DFT results

Within DFT (LDA), In3Ga2Sb5 (R3m) (+1.5% biaxial strain in the (0001) plane, other dimensions held) (remark: doubtful) is found to have a DOS near E_F (about ±0.2 eV) of 0.035 states/eV per atom.